Calculations on the (11-20) surface of Zr6CuBi2 [P-62m] with r²SCAN yield a surface energy γ of 1.4 J/m2.